* clean Si(001)-(2×1) with one subsurface Sn atom just below the reaction site, reaction SiH2Cl2(g) → SiHCl2* + H* (dissociative adsorption) at the two atoms of one dimer (bare Si and bare Si), periodic surface cell, 2.36 nm²: r2SCAN+rVV10 (remark: not checked against measurements) reactant adsorption energy (negative if bound) -0.39 eV, reaction energy from separated reactants to product -2.35 eV
* Si(110) with a single hydrogen atom chemisorbed on each first-layer silicon atom, etch step (*Si)SiF3 + HF(g) → *SiH + SiF4(g) (HF breaking the last Si-Si back bond; once the site has reacted with 2 HF), supercell cross-section 1.25 nm²: r2SCAN+rVV10 (remark: not checked against measurements) E_ads of the reactant (negative if bound) -0.22 eV
* defective α-AlF3(01-12) surface with one AlF3 added as an ad-unit, ligand transfer F* + SiCl3(CH3) → Cl* + SiFCl2(CH3), which hands Cl to the added Al atom (originally bonded to 5 F), 1.92 nm^2 surface supercell: r2SCAN+rVV10 (remark: not checked against measurements) reactant adsorption energy before reaction (negative means binding) -0.82 eV, reaction energy from the separated reactants to the separated products -0.21 eV, reaction energy with products still adsorbed, relative to the separated reactants -1.35 eV, E_des(product) 1.14 eV
* amorphous SiO2 with 4.1 OH per nm², reaction O-H* + Hf(NEtMe)4 → O-Hf(NEtMe)3* + HNEtMe (first ligand exchange), 1.45 nm² cell: HSE06-D3(BJ)//r2SCAN+rVV10 (remark: not checked against measurements; one patch of a glass that a learned potential made) reactant adsorption energy (negative if bound) -1.48 eV, reaction energy from separated reactants to separated products -2.18 eV, energy change from separated reactants to products still adsorbed on the surface -2.40 eV, energy required to desorb the gaseous product 0.21 eV
* clean Ge(001)-2x1, reaction SiH4(g) → SiH3* + H* (dissociative adsorption; SiH3 goes to the Sn atom and H to the Ge atom) at neighbouring atoms of two dimers in one row (bare Ge and bare Sn), periodic surface cell, 2.56 nm²: HSE06-D3(BJ)//r2SCAN+rVV10 (remark: not checked against measurements) reactant adsorption energy (negative if bound) -0.48 eV, reaction energy from separated reactants to product -0.99 eV
* clean GaN(10-10), reaction In(CH3)3(g) → In(CH3)2* + CH3* (dissociative adsorption; In(CH3)2 goes to the N atom and CH3 to the Ga atom) at two bonded surface atoms (bare Ga and bare N), 1.32 nm² cell: rev-vdW-DF2//r2SCAN+rVV10 (remark: not checked against measurements) reactant adsorption energy (negative if bound) -1.48 eV, reaction energy from separated reactants to product -2.36 eV
* clean In2O3(111), bixbyite (D5_3) structure, ligand transfer O* + BBr3 → O-BBr2* + Br*, which hands Br to a top In atom (originally bonded to 5 O), 1.78 nm^2 surface supercell: RPBE//r2SCAN+rVV10 (remark: not checked against measurements) reactant adsorption energy before reaction (negative means binding) -1.28 eV
* chlorine-passivated Si0.5Ge0.5(100)-2×1 surface with a single Cl bonded to every dimer atom, etch step (*Ge)2(*SiCl)GeCl + HCl(g) → (*Ge)2GeCl2 + *SiHCl (HCl breaking the Ge-Si dimer bond), reactant geometry at Ge: r(Ge–Cl) = 2.16, r(Ge–Ge) = 2.44 and 2.45, r(Ge–Si) = 2.47 Å, scissile bond 2.47 Å, A_cell = 1.22 nm²: HSE06-D3(BJ)//r2SCAN+rVV10 with a ωB97M-V cluster correction (remark: not checked against measurements; one random arrangement of the alloy) E_ads of the reactant (negative if bound) -0.15 eV, product energy relative to the separated reactants 0.03 eV
* (0001) surface of β-Si3N4 covered by 6.0 NH2 and 6.0 NH per nm², reaction N-HfCl(NH2)2* + NH3 → N-Hf(NH2)3* + HCl (co-reactant's ligand exchange; following N-H* + HfCl4 → N-HfCl3* + HCl and then N-HfCl3* + NH3 → N-HfCl2(NH2)* + HCl and then N-HfCl2(NH2)* + NH3 → N-HfCl(NH2)2* + HCl; the grafted Hf is bonded to one N and three NH2 of the surface), periodic surface cell, 1.50 nm²: rev-vdW-DF2//r2SCAN+rVV10 (remark: not checked against measurements) reactant adsorption energy (negative if bound) -0.46 eV, reaction energy from separated reactants to separated products 1.52 eV, energy change from separated reactants to products still adsorbed on the surface -0.17 eV, energy required to desorb the gaseous product 1.69 eV
* clean Ti(0001) surface, etch step CF4(g) → CF3 (on 3 Ti) + F (on 3 Ti) (CF4 breaking its C-F bond), 1.19 nm^2 surface supercell: rev-vdW-DF2//r2SCAN+rVV10 (remark: not checked against measurements; its electronic state is in doubt; r2SCAN+rVV10's magnetism here may be an artefact) reactant adsorption energy before reaction (negative means binding) -0.11 eV, reaction energy relative to the separated reactants -3.55 eV
* clean AlN(10-10) surface, reaction SiH4(g) → SiH3* + H* (dissociative adsorption; SiH3 goes to the N atom and H to the Al atom) at two bonded surface atoms (bare Al and bare N), periodic surface cell, 1.23 nm²: rev-vdW-DF2//r2SCAN+rVV10 (remark: not checked against measurements) reactant adsorption energy (negative if bound) -0.47 eV, reaction energy from separated reactants to product -2.38 eV
* β-ZrF4(100), ligand transfer F* + AlCl3 → Cl* + AlFCl2, which hands Cl to a top Zr atom (originally bonded to 6 F), 1.54 nm² cell: r2SCAN+rVV10 (remark: not checked against measurements) reactant adsorption energy before reaction (negative means binding) -1.83 eV, reaction energy from the separated reactants to the separated products 0.02 eV, reaction energy with products still adsorbed, relative to the separated reactants -1.93 eV, E_des(product) 1.95 eV